{"compound": "HfCd", "space_group": "P4/nmm, tetragonal", "method": "the Boltzmann equation for a metal (r2SCAN, scaled by Ziman's formula, with PBEsol's spin-orbit correction)", "phonon-limited resistivity at 77 K by Ziman's formula [μΩ cm]": 4.21}
{"compound": "Sc₄Bi₃Se", "space_group": "P6̄m2, hexagonal", "system": "spin-orbit: if heavy", "method": "the Boltzmann equation for a metal (r2SCAN, scaled by Ziman's formula, with PBEsol's spin-orbit correction)", "phonon-limited resistivity at 77 K by Ziman's formula [μΩ cm]": 6.84}
{"compound": "ScGa2Te4", "space_group": "R-3m", "method": "the Boltzmann equation for a metal (r2SCAN, scaled by Ziman's formula, with PBEsol's spin-orbit correction)", "phonon-limited resistivity at 77 K by Ziman's formula [μΩ cm]": 28.78}
{"compound": "B11 TiAu", "space_group": "P4/nmm, tetragonal", "method": "the Boltzmann equation for a metal (r2SCAN, scaled by Ziman's formula, with PBEsol's spin-orbit correction)", "phonon-limited resistivity at 77 K by Ziman's formula [μΩ cm]": 2.82}
{"compound": "TlZr₃N₂", "space_group": "P6₃/mmc, hexagonal", "method": "the Boltzmann equation for a metal (r2SCAN, scaled by Ziman's formula, with PBEsol's spin-orbit correction)", "phonon-limited resistivity at 77 K by Ziman's formula [μΩ cm]": 11.94}
{"compound": "Hf₃CuO", "space_group": "Cmcm, orthorhombic", "method": "the Boltzmann equation for a metal (r2SCAN, scaled by Ziman's formula, with PBEsol's spin-orbit correction)", "phonon-limited resistivity at 77 K by Ziman's formula [μΩ cm]": 18.69}
{"compound": "Si2Te3", "space_group": "P-31m", "method": "the Boltzmann equation for a metal (r2SCAN, scaled by Ziman's formula, with PBEsol's spin-orbit correction)", "phonon-limited resistivity at 77 K by Ziman's formula [μΩ cm]": 30.87}
{"compound": "ScHf₃N₄", "space_group": "Pm3̄m, cubic", "method": "the Boltzmann equation for a metal (r2SCAN, scaled by Ziman's formula, with PBEsol's spin-orbit correction)", "phonon-limited resistivity at 77 K by Ziman's formula [μΩ cm]": 1.41}
{"compound": "LaCuSb2", "space_group": "P4/nmm", "method": "the Boltzmann equation for a metal (r2SCAN, scaled by Ziman's formula, with PBEsol's spin-orbit correction)", "phonon-limited resistivity at 77 K by Ziman's formula [μΩ cm]": 9.47}
{"compound": "TiTa₅C₄", "space_group": "C2/m, monoclinic", "method": "the Boltzmann equation for a metal (r2SCAN, scaled by Ziman's formula, with PBEsol's spin-orbit correction)", "phonon-limited resistivity at 77 K by Ziman's formula [μΩ cm]": 4.72}
{"compound": "LuNbC₂", "space_group": "R3̄m, rhombohedral", "method": "the Boltzmann equation for a metal (r2SCAN, scaled by Ziman's formula, with PBEsol's spin-orbit correction)", "phonon-limited resistivity at 77 K by Ziman's formula [μΩ cm]": 4.13}
{"compound": "Hf₂Si", "space_group": "I4/mcm, tetragonal", "method": "the Boltzmann equation for a metal (r2SCAN, scaled by Ziman's formula, with PBEsol's spin-orbit correction)", "phonon-limited resistivity at 77 K by Ziman's formula [μΩ cm]": 3.81}
{"compound": "Th₅C", "space_group": "R3̄m, rhombohedral", "method": "the Boltzmann equation for a metal (r2SCAN, scaled by Ziman's formula, with PBEsol's spin-orbit correction)", "phonon-limited resistivity at 77 K by Ziman's formula [μΩ cm]": 9.11}
{"compound": "Sc₃Bi₂Te", "space_group": "I4/mmm, tetragonal", "method": "the Boltzmann equation for a metal (r2SCAN, scaled by Ziman's formula, with PBEsol's spin-orbit correction)", "phonon-limited resistivity at 77 K by Ziman's formula [μΩ cm]": 5.27}
{"compound": "BiTh3Te2", "space_group": "P4/mmm", "method": "the Boltzmann equation for a metal (r2SCAN, scaled by Ziman's formula, with PBEsol's spin-orbit correction)", "phonon-limited resistivity at 77 K by Ziman's formula [μΩ cm]": 5.74}
{"compound": "Y₂Hf₂N₃", "space_group": "C2/m, monoclinic", "method": "the Boltzmann equation for a metal (r2SCAN, scaled by Ziman's formula, with PBEsol's spin-orbit correction)", "phonon-limited resistivity at 77 K by Ziman's formula [μΩ cm]": 5.64}